Calculated properties

Calculations on YPd₆Au₅ in Cmmm, orthorhombic with r2SCAN yield a Bader partial charge averaged over Y sites of 1.78 e, a Bader partial charge averaged over Pd sites of -0.11 e and a Bader partial charge averaged over Au sites of -0.22 e.
Calculations on InAlMoO₆ in P4₂nm, tetragonal with r2SCAN yield a Bader partial charge averaged over In sites of 2.03 e, a Bader partial charge averaged over Al sites of 2.60 e, a Bader partial charge averaged over Mo sites of 2.92 e and a Bader partial charge averaged over O sites of -1.26 e.